Calculations on Cr7Al (space group I4/mmm, tetragonal) with PBEsol yield a volume per atom of 11 Å3/atom. With r²SCAN, we obtain for MgLaPd2 (space group R-3m, rhombohedral) a volume per atom of 22 Å3/atom. Calculations on C4H20Cl6Ir2O6 (space group P-1, triclinic) (uniaxial strain ε = +3% along [100]) with rVV10 yield a volume per atom of 11 Å3/atom. Calculations on Mg2CdZnO4 (space group P3m1, trigonal) with vdW-DF-cx yield a volume per atom of 13 Å3/atom. With PBEsol, we obtain for Ba2RhZnSe6 (space group Fm-3m) a volume per atom of 25 Å3/atom. Calculations on Ni5Al4Ge (space group P4/mmm) with MACE-MPA-0 (machine-learned potential) yield a volume per atom of 12 Å3/atom. Calculations on AuAlSiSe4 (space group I-4, tetragonal) with MS2 yield a volume per atom of 24 Å3/atom. Calculations on Ta3B2 (space group P4/mbm, tetragonal) (uniaxial strain ε = +0.5% along [100]) with PBEsol yield a volume per atom of 12 Å3/atom.